Within r2SCAN+rVV10, cadmium chloride (CdCl2) in R-3m (no spin) is found to have a formation energy from the elements of -1.43 eV per atom. In the lab, CdCl2 (R-3m) shows a formation enthalpy of -391.8 kJ/mol.
LaMn4Si2 in Cmmm was studied in DFT-r2SCAN, where its calculated band gap Eg equals 0.00 eV.
Within DD-r2SCANH with spin-orbit coupling, BaGeTeO6 in P312 is found to have a calculated band gap Eg of 6.67 eV.
Hg3ZnTe4 in I-42m was studied in r2SCAN+rVV10, where its formation energy from the elements equals -0.25 eV per atom.
Within DFT-r2SCAN, Ga4Al2O9 in P-3c1 is found to have a theoretical density of 5.69 g/cm3, a formation energy ΔEcp relative to the most competing phases of 19 meV/atom and a cohesive energy (E_coh) of 5.39 eV per atom.
Within DFT-HSE06, CaGe2B2O8 in P-1 is found to have a calculated band gap Eg of 5.72 eV.
Within r2SCAN, from the Fermi surface, ZrCr2Al20 in Fd-3m is found to have a direction-averaged plasma frequency of 2.90 eV.
ErAgTe2 in P-42_1m was studied in DFT-HSE06 (remark: 4f moments left out), where its net magnetization equals 0.00 μB/atom.